Calculated properties

| crystal | space group | system | theory | volume change [%] |
|---|---|---|---|---|
| CuNiSeTe | R3m | at 8 GPa | PBEsol | -6.324 |
| trigonal ordered CdSe0.5Te0.5 | P3m1 | P = 8 GPa | LDA | -11.24 |
| tetragonal GeSnSTe | P4/mmm | P = 2 GPa | r2SCAN | -3.438 |
| trigonal Ta3Re7 | P3m1 | P = 6 GPa | PBEsol | -1.817 |
| tetragonal Ce3HfO8 | P4/mmm | P = 4.5 GPa | PBE | -2.217 |
| rhombohedral Li5F3Cl2 | R-3m | P = 3 GPa | r2SCAN | -4.819 |
| tetragonal W4VN5 | I4/m | P = 4.5 GPa | PBEsol | -1.261 |
| trigonal Al2NP | P3m1 | P = 5 GPa | LDA | -3.721 |
| rhombohedral indium(III) fluoride (InF3) | R-3c | P = 5 GPa | r2SCAN | -11.40 |
| rhombohedral PbBi2SnO6 | R32 | P = 5 GPa | PBEsol | -5.747 |
| rhombohedral ordered Hf0.4Zr0.6O2 | R-3m | P = 2.5 GPa | PBE | -1.005 |
| trigonal WMoS2Se2 | P3m1 | P = 1.5 GPa | PBE+D3(BJ) | -2.579 |